At the r2SCAN level, Ba<sub>2</sub>SrCu<sub>2</sub> (space group P4/mbm, tetragonal) (remark: metallic, and in good metals electrons carry most of the heat) shows a ratio of bulk modulus to shear modulus of 1.95, a longitudinal sound velocity of 2.64 km/s, a transverse sound velocity of 1.46 km/s, a v<sub>m</sub> of 1.62 km/s, a Debye temperature of 147 K and a κ<sub>min</sub> of 0.29 W/m-K.
According to r2SCAN, YCo<sub>4</sub>Sn<sub>4</sub>Ge<sub>2</sub> (space group I-42m, tetragonal) (remark: metallic, and in good metals electrons carry most of the heat) has a ratio of bulk modulus to shear modulus of 2.19, a longitudinal sound velocity of 4.87 km/s, a transverse sound velocity of 2.60 km/s, a v<sub>m</sub> of 2.90 km/s, a Debye temperature of 333 K and a κ<sub>min</sub> of 0.83 W/m-K.
At the r2SCAN level, HfNb3Mn8 (space group Cm) (remark: metallic, and in good metals electrons carry most of the heat) shows a ratio of bulk modulus to shear modulus of 1.03, a longitudinal sound velocity of 5.34 km/s, a transverse sound velocity of 3.48 km/s, a v<sub>m</sub> of 3.81 km/s, a Debye temperature of 461 K and a κ<sub>min</sub> of 1.1 W/m-K.
According to r2SCAN, WMnPd<sub>6</sub> (space group P4/mmm, tetragonal) (remark: metallic, and in good metals electrons carry most of the heat) has a ratio of bulk modulus to shear modulus of 2.16, a longitudinal sound velocity of 5.06 km/s, a transverse sound velocity of 2.71 km/s, a v<sub>m</sub> of 3.02 km/s, a Debye temperature of 366 K and a κ<sub>min</sub> of 0.96 W/m-K.
According to r2SCAN+rVV10, C<sub>24</sub>H<sub>26</sub>Br<sub>2</sub>Si<sub>2</sub> (space group P-1, triclinic) has a ratio of bulk modulus to shear modulus of 2.30, a longitudinal sound velocity of 3.23 km/s, a transverse sound velocity of 1.70 km/s, a v<sub>m</sub> of 1.90 km/s, a Debye temperature of 254 K and a κ<sub>min</sub> of 0.75 W/m-K.
According to r2SCAN, HfTi<sub>2</sub>Fe<sub>9</sub> (space group R-3m, rhombohedral) (remark: metallic, and in good metals electrons carry most of the heat) has a ratio of bulk modulus to shear modulus of 1.70, a longitudinal sound velocity of 5.93 km/s, a transverse sound velocity of 3.41 km/s, a v<sub>m</sub> of 3.78 km/s, a Debye temperature of 475 K and a κ<sub>min</sub> of 1.3 W/m-K.
According to r2SCAN, Ca<sub>2</sub>MgRh<sub>3</sub>As<sub>4</sub> (space group P-4m2, tetragonal) (remark: metallic, and in good metals electrons carry most of the heat) has a ratio of bulk modulus to shear modulus of 3.92, a longitudinal sound velocity of 4.69 km/s, a transverse sound velocity of 2.05 km/s, a v<sub>m</sub> of 2.31 km/s, a Debye temperature of 259 K and a κ<sub>min</sub> of 0.69 W/m-K.
At the r2SCAN+rVV10 level, C<sub>4</sub>H<sub>7</sub>CuNO<sub>5</sub> (space group P2<sub>1</sub>/c, monoclinic) shows a ratio of bulk modulus to shear modulus of 2.18, a longitudinal sound velocity of 4.22 km/s, a transverse sound velocity of 2.25 km/s, a v<sub>m</sub> of 2.51 km/s, a Debye temperature of 360 K and a κ<sub>min</sub> of 1.1 W/m-K.
According to r2SCAN, MgHgS2 (space group Pmc21) has a ratio of bulk modulus to shear modulus of 3.38, a longitudinal sound velocity of 4.06 km/s, a transverse sound velocity of 1.87 km/s, a v<sub>m</sub> of 2.11 km/s, a Debye temperature of 217 K and a κ<sub>min</sub> of 0.52 W/m-K.
According to r2SCAN+U, wolframite-type MnMoO<sub>4</sub> has a ratio of bulk modulus to shear modulus of 3.23, a longitudinal sound velocity of 5.92 km/s, a transverse sound velocity of 2.77 km/s, a v<sub>m</sub> of 3.12 km/s, a Debye temperature of 412 K and a κ<sub>min</sub> of 1.3 W/m-K.
According to r2SCAN, CuMn4AlSe8 (space group F-43m) (remark: metallic, and in good metals electrons carry most of the heat) has a ratio of bulk modulus to shear modulus of 3.15, a longitudinal sound velocity of 4.39 km/s, a transverse sound velocity of 2.07 km/s, a v<sub>m</sub> of 2.33 km/s, a Debye temperature of 250 K and a κ<sub>min</sub> of 0.62 W/m-K.
At the r2SCAN level, Ca<sub>3</sub>Pd<sub>2</sub>P<sub>4</sub> (space group C2/m, monoclinic) (remark: metallic, and in good metals electrons carry most of the heat) shows a ratio of bulk modulus to shear modulus of 1.84, a longitudinal sound velocity of 5.79 km/s, a transverse sound velocity of 3.25 km/s, a v<sub>m</sub> of 3.62 km/s, a Debye temperature of 401 K and a κ<sub>min</sub> of 0.95 W/m-K.
According to r2SCAN, La<sub>2</sub>Mn<sub>3</sub>Cu<sub>9</sub>As<sub>7</sub> (space group P-6, hexagonal) has a ratio of bulk modulus to shear modulus of 2.18, a longitudinal sound velocity of 4.67 km/s, a transverse sound velocity of 2.49 km/s, a v<sub>m</sub> of 2.78 km/s, a Debye temperature of 327 K and a κ<sub>min</sub> of 0.84 W/m-K.
According to r2SCAN, Ca<sub>2</sub>NbPt<sub>3</sub>Ge<sub>4</sub> (space group P-4m2, tetragonal) (remark: metallic, and in good metals electrons carry most of the heat) has a ratio of bulk modulus to shear modulus of 3.57, a longitudinal sound velocity of 4.23 km/s, a transverse sound velocity of 1.91 km/s, a v<sub>m</sub> of 2.15 km/s, a Debye temperature of 240 K and a κ<sub>min</sub> of 0.63 W/m-K.
At the r2SCAN level, AgMn<sub>2</sub>S<sub>4</sub> (space group Fd-3m, cubic) (remark: metallic, and in good metals electrons carry most of the heat) shows a ratio of bulk modulus to shear modulus of 4.24, a longitudinal sound velocity of 4.90 km/s, a transverse sound velocity of 2.08 km/s, a v<sub>m</sub> of 2.35 km/s, a Debye temperature of 262 K and a κ<sub>min</sub> of 0.71 W/m-K.
According to r2SCAN, CoNi<sub>5</sub>As (space group P4/mmm, tetragonal) (remark: metallic, and in good metals electrons carry most of the heat) has a ratio of bulk modulus to shear modulus of 2.48, a longitudinal sound velocity of 5.81 km/s, a transverse sound velocity of 2.97 km/s, a v<sub>m</sub> of 3.33 km/s, a Debye temperature of 437 K and a κ<sub>min</sub> of 1.3 W/m-K.
According to r2SCAN, Hf<sub>2</sub>CTe (space group R3m, rhombohedral) (remark: metallic, and in good metals electrons carry most of the heat) has a ratio of bulk modulus to shear modulus of 1.39, a longitudinal sound velocity of 5.01 km/s, a transverse sound velocity of 3.04 km/s, a v<sub>m</sub> of 3.35 km/s, a Debye temperature of 384 K and a κ<sub>min</sub> of 0.91 W/m-K.
According to r2SCAN, GaO (space group P4<sub>1</sub>2<sub>1</sub>2, tetragonal) has a ratio of bulk modulus to shear modulus of 2.78, a longitudinal sound velocity of 5.81 km/s, a transverse sound velocity of 2.86 km/s, a v<sub>m</sub> of 3.21 km/s, a Debye temperature of 380 K and a κ<sub>min</sub> of 1.0 W/m-K.
According to r2SCAN, Ni<sub>3</sub>Pt<sub>2</sub>Al<sub>4</sub> (space group C2/m, monoclinic) (remark: metallic, and in good metals electrons carry most of the heat) has a ratio of bulk modulus to shear modulus of 2.83, a longitudinal sound velocity of 5.35 km/s, a transverse sound velocity of 2.62 km/s, a v<sub>m</sub> of 2.95 km/s, a Debye temperature of 375 K and a κ<sub>min</sub> of 1.1 W/m-K.
At the r2SCAN+rVV10 level, Sr<sub>6</sub>RhAu (space group C2/m, monoclinic) (remark: metallic, and in good metals electrons carry most of the heat) shows a ratio of bulk modulus to shear modulus of 1.79, a longitudinal sound velocity of 2.75 km/s, a transverse sound velocity of 1.56 km/s, a v<sub>m</sub> of 1.73 km/s, a Debye temperature of 147 K and a κ<sub>min</sub> of 0.27 W/m-K.
At the r2SCAN level, CaMnNiAs<sub>2</sub> (space group I-4m2, tetragonal) (remark: metallic, and in good metals electrons carry most of the heat) shows a ratio of bulk modulus to shear modulus of 2.48, a longitudinal sound velocity of 4.01 km/s, a transverse sound velocity of 2.05 km/s, a v<sub>m</sub> of 2.30 km/s, a Debye temperature of 261 K and a κ<sub>min</sub> of 0.66 W/m-K.
At the r2SCAN level, Sr<sub>4</sub>Al<sub>3</sub>Ge (space group Pmm2, orthorhombic) (remark: metallic, and in good metals electrons carry most of the heat) shows a ratio of bulk modulus to shear modulus of 1.59, a longitudinal sound velocity of 4.29 km/s, a transverse sound velocity of 2.51 km/s, a v<sub>m</sub> of 2.78 km/s, a Debye temperature of 260 K and a κ<sub>min</sub> of 0.51 W/m-K.
At the r2SCAN level, Mo<sub>6</sub>GaGe (space group Pm-3, cubic) (remark: metallic, and in good metals electrons carry most of the heat) shows a ratio of bulk modulus to shear modulus of 1.91, a longitudinal sound velocity of 6.53 km/s, a transverse sound velocity of 3.63 km/s, a v<sub>m</sub> of 4.04 km/s, a Debye temperature of 487 K and a κ<sub>min</sub> of 1.3 W/m-K.
According to r2SCAN, LaNi<sub>2</sub>Zn<sub>4</sub> (space group P4<sub>2</sub>/mnm, tetragonal) (remark: metallic, and in good metals electrons carry most of the heat) has a ratio of bulk modulus to shear modulus of 3.02, a longitudinal sound velocity of 4.38 km/s, a transverse sound velocity of 2.10 km/s, a v<sub>m</sub> of 2.36 km/s, a Debye temperature of 281 K and a κ<sub>min</sub> of 0.76 W/m-K.
According to r2SCAN, Sr<sub>3</sub>Ga<sub>3</sub>SbSi<sub>2</sub>O<sub>14</sub> (space group P321, trigonal) has a ratio of bulk modulus to shear modulus of 2.20, a longitudinal sound velocity of 6.10 km/s, a transverse sound velocity of 3.24 km/s, a v<sub>m</sub> of 3.62 km/s, a Debye temperature of 457 K and a κ<sub>min</sub> of 1.3 W/m-K.
According to r2SCAN, BiSnIrO<sub>6</sub> (space group P-31c, trigonal) has a ratio of bulk modulus to shear modulus of 2.40, a longitudinal sound velocity of 4.98 km/s, a transverse sound velocity of 2.58 km/s, a v<sub>m</sub> of 2.89 km/s, a Debye temperature of 362 K and a κ<sub>min</sub> of 1.0 W/m-K.
According to r2SCAN, Mg₂FeCoGe₂ (magnesium iron cobalt germanide) (space group #72) (remark: metallic, and in good metals electrons carry most of the heat) has a ratio of bulk modulus to shear modulus of 1.65, a longitudinal sound velocity of 5.27 km/s, a transverse sound velocity of 3.05 km/s, a v<sub>m</sub> of 3.39 km/s, a Debye temperature of 400 K and a κ<sub>min</sub> of 1.0 W/m-K.
According to r2SCAN, Hf<sub>5</sub>Zr<sub>5</sub>Sn<sub>6</sub> (space group Amm2, orthorhombic) (remark: metallic, and in good metals electrons carry most of the heat) has a ratio of bulk modulus to shear modulus of 2.00, a longitudinal sound velocity of 4.49 km/s, a transverse sound velocity of 2.46 km/s, a v<sub>m</sub> of 2.74 km/s, a Debye temperature of 290 K and a κ<sub>min</sub> of 0.66 W/m-K.
At the r2SCAN level, Nb<sub>4</sub>GeB<sub>2</sub>P (space group P-6m2, hexagonal) (remark: metallic, and in good metals electrons carry most of the heat) shows a ratio of bulk modulus to shear modulus of 1.72, a longitudinal sound velocity of 7.03 km/s, a transverse sound velocity of 4.02 km/s, a v<sub>m</sub> of 4.47 km/s, a Debye temperature of 545 K and a κ<sub>min</sub> of 1.4 W/m-K.
According to r2SCAN+rVV10, ZrF<sub>4</sub>·3H<sub>2</sub>O (space group P-1, triclinic) has a ratio of bulk modulus to shear modulus of 2.11, a longitudinal sound velocity of 4.68 km/s, a transverse sound velocity of 2.52 km/s, a v<sub>m</sub> of 2.81 km/s, a Debye temperature of 404 K and a κ<sub>min</sub> of 1.3 W/m-K.
According to r2SCAN, Mg<sub>16</sub>Al<sub>13</sub> (space group Cm, monoclinic) (remark: metallic, and in good metals electrons carry most of the heat) has a ratio of bulk modulus to shear modulus of 2.05, a longitudinal sound velocity of 6.45 km/s, a transverse sound velocity of 3.51 km/s, a v<sub>m</sub> of 3.91 km/s, a Debye temperature of 433 K and a κ<sub>min</sub> of 1.0 W/m-K.
According to r2SCAN+rVV10, Ba<sub>4</sub>Zr<sub>3</sub>S<sub>10</sub> (space group I4/mmm, tetragonal) has a ratio of bulk modulus to shear modulus of 1.93, a longitudinal sound velocity of 5.26 km/s, a transverse sound velocity of 2.92 km/s, a v<sub>m</sub> of 3.25 km/s, a Debye temperature of 326 K and a κ<sub>min</sub> of 0.70 W/m-K.